Computed values

fluorinated rutile TiO2(110) surface (5.2 terminal F/nm², 5.2 bridging F/nm²), surface Ti atom (bonded to 4 O and 2 F, and to O of the adsorbate; 1.5 Å below the adsorbate-free surface's top heavy atom) beside intact adsorbed MeOH, surface coverage 0.87 nm⁻²; r²SCAN ΔSCF on r²SCAN+rVV10 geometries (remark: its lab check passed, but had no case like this; one of several forms of this termination; the surface is metastable, as it has a lower form; less sure, as electrons probably drifted into a level that the hole pulls down; less sure for a transition metal in a compound); Ti 2p3/2 BE shift from the substrate signal 0.76 eV; final-state (screening) contribution to the Ti 2p3/2 binding energy shift from the substrate line 0.00 eV
aqueous cleavage of the Si-Si bond of SiH-Si at a corner of a ten-atom cage cut from silicon and capped with H, as on a (111) face (a cluster model of silicon) by acid hydrolysis with H3O⁺, with 3 extra water molecules treated explicitly, 1 mol L⁻¹ etchant, direct pathway involving no adduct; ωB97M-V/SMD//B3LYP-D4 (remark: this method missed its lab check; the change with temperature is unreliable; probably too high, as the hydronium must stay beside the bond); Gibbs free energy barrier at 80 °C (largest rise from the reactants or any preceding minimum) 204.7 kJ/mol; log₁₀(k_TST/s⁻¹) per bond (80 °C, [etchant] = 1 M) -17.4; Gibbs free energy barrier at 160 °C (largest rise from the reactants or any preceding minimum) 219.8 kJ/mol; log₁₀(k_TST/s⁻¹) per bond (160 °C, [etchant] = 1 M) -13.5
bixbyite Y2O3, Zr_Y-Ca_Y, charge -1, spin 1/2, on the Y site with 6 O at a mean 2.28 Å and the Y site with 6 O at a mean 2.28 Å, about C1 symmetry, nucleus: Y with 6 O at 2.24 to 2.39 Å, 3.8 Å from the atom with the most spin; PBEsol on HSE06 geometries; net spin within the atom's Voronoi cell 0.117 electrons
amorphous In-Ga-Zn-O (In:Ga:Zn = 1:3:2), O atom (bonded to 2 In, 1 Ga and 1 Zn; 3.40 Å from the defect) at an O vacancy (charge 0; the missing O was bonded to 1 In and 2 Zn; nearest metals Zn at 1.8 Å, In at 1.8 Å, Zn at 1.8 Å, In at 3.4 Å and In at 3.4 Å); r²SCAN (remark: not checked against measurements; a learned potential made the glass; with the core hole its sign may differ); initial-state chemical shift of the O 1s binding energy from its mean in the defect-free film 0.03 eV; initial-state contribution to the O 1s binding energy shift, referenced to the same atom with no defect present -0.13 eV
diamond(111), with one H on each top C atom, after adsorbing 2.3 H per nm², removal of one surface atom as CH2(g), 0.88 nm² cell; rev-vdW-DF2//r²SCAN+rVV10 (remark: not checked against measurements; a rebuilt layer, which a real surface needn't reach; an upper bound); E_rem, lowest value among the sites found, any ligands sourced from the surface 5.89 eV
amorphous Ga-Zn oxide (Ga:Zn = 1:1), nearest metal to an H on metal at interstitial H (charge -1); LAK on r²SCAN geometries (remark: such values missed their lab check; a learned potential made the glass; some sites include a lasting rearrangement of the glass; most sites probably have a lower form); magnitude of the ⁷¹Ga quadrupole coupling constant C_Q, averaged over 9 sites where the metal is Ga 26.2 MHz; absolute ⁷¹Ga C_Q (lowest of 9 sites where that metal is Ga) 13.1 MHz; maximum magnitude of C_Q(⁷¹Ga) over 9 such Ga sites 38.4 MHz; SD (1σ) of absolute ⁷¹Ga C_Q values (9 Ga sites) 10.0 MHz
diffusion of the pair of substitutional Ag and a vacancy on Al sites along the Σ5 (210)[001] symmetric tilt grain boundary in L12 Al3Sc; PBEsol (remark: not checked against measurements); migration energy along [001] 0.68 eV; migration energy along [1-20] 1.04 eV; excess migration barrier over bulk for the easiest direction -0.46 eV; migration barrier in the easiest direction minus the bulk's, plus the segregation energy -1.87 eV
a Si dangling bond (backed by two Si and one O) with P in place of the Si near the interface of HfSiO4 on Si(001), 0.7 Å into the Si from interface 1, the upper (001) face of Si against HfSiO4; HSE06 (remark: one site in one model; not checked against measurements); passivation reaction energy (negative if exothermic) exchanging atoms with black P and Si (Fermi level at mid-gap of Si) -0.52 eV
monoclinic HfO2 [P21/c], C on O's site next to La on Hf's site, on the O site with 3 Hf neighbours at a mean 2.08 Å, net spin 0 μB at charge +3 and 1 μB at charge +2; HISS (remark: it has rearranged away from the named sites; from an extrapolated curve; such barriers missed their lab check, and real ones can be far lower); classical barrier for electron capture at charge state +3 (configuration-coordinate diagram) 0.75 eV
amorphous In-Ga-O with In:Ga = 2:1, Ga atom (bonded to 4 O; 3.67 Å from the defect) at interstitial H (charge -1; as H on metal; nearest metals In at 1.7 Å, In at 2.7 Å, In at 2.9 Å, In at 3.3 Å and In at 3.4 Å); r²SCAN (remark: not checked against measurements; a learned potential made the glass; usually not the lowest form at this charge; includes a lasting rearrangement of the glass; without the cell's charged background, about 0.2 eV higher per unit of positive charge; with the core hole its sign may differ); initial-state chemical shift of the Ga 1s binding energy from its mean in the defect-free film -0.17 eV; initial-state contribution to the Ga 1s binding energy shift, referenced to the same atom with no defect present -0.37 eV
hexagonal SiC [P63mc], Mo substituting for Si at the C-core basal-plane 90° Shockley partial, 4H polytype, Burgers vector 1/3⟨1-100⟩, line along ⟨11-20⟩, glide plane (0001), core structure: glide set, with the single-period reconstruction, one defect per 12.3 Å of line; HSE06 on r²SCAN geometries (remark: not checked against measurements); thermodynamically stable defect charge state at the core, midgap Fermi level 0.00 e; equilibrium charge state q in the bulk for EF = E_VBM + Eg/2 0.00 e; ε(+2/+1) − E_VBM,bulk at the core 0.72 eV; ε(+1/0) − E_VBM,bulk at the core 0.78 eV; ε(0/-1) − E_VBM,bulk at the core 2.24 eV; +2/+1 charge-state transition energy in the bulk crystal, away from the dislocation, referenced to the bulk valence band edge 0.54 eV
amorphous In-Ga-Zn oxide (In:Ga:Zn = 5:1:3), H atom (of a hydroxyl; nearest O at 1.023 and 1.54 Å; its O has In at 2.24 Å (which has 5 O), In at 2.25 Å (6 O), In at 2.26 Å (5 O)) at an O vacancy holding two H (charge +2; as one H on metal and a hydroxyl; the missing O was bonded to 2 In and 2 Zn; nearest metals In at 1.9 Å, Zn at 2.1 Å, Zn at 2.2 Å, In at 2.6 Å and Zn at 3.7 Å); r²SCAN (remark: such values missed their lab check, which had only other elements; a learned potential made the glass); quadrupolar coupling C_Q(²H) 0.144 MHz; ηQ 0.03